r²SCAN run on InGaZnO₄ in the amorphous state, Zn atom (bonded to 3 O and 1 H; to 4 O without the defect; 1.88 Å from the defect) at an O vacancy holding one H (charge +1; as H on metal; the missing O was bonded to 2 In and 2 Zn; nearest metals In at 2.0 Å, Zn at 2.2 Å, Zn at 2.2 Å, In at 2.6 Å and Zn at 3.2 Å) (remark: not checked against measurements; a learned potential made the glass; without the cell's charged background, about 0.2 eV higher per unit of positive charge; with the core hole its sign may differ) finished: Zn 1s BE shift (initial state only) vs. mean Zn BE of the defect-free film = 1.08 eV, initial-state zinc 1s core-electron binding energy minus that of the same atom without the defect = 0.52 eV